## vacant O site with NH introduced, near the interface of amorphous SiO2 on amorphous InGaZnO4, within non-crystalline InGaZnO4, 6.4 Å from interface no. 1
HSE06 results
remark: one site in one model; a nearby site is lower; a lower state of another sort isn't counted; a lower structure may be missing; the passivant doesn't stay bonded at the defect; includes a wider rearrangement of the stack; an unsure charge correction; not checked against measurements
E_bind (>0 = bound) relative to free NH•, charge +2 before and after: 2.54 eV
BE w.r.t. free NH radical (EF at amorphous InGaZnO4 VB maximum, positive = bound): 6.01 eV
energy required to remove the bound NH as a free radical with the electron chemical potential at mid-gap of amorphous InGaZnO4: 3.61 eV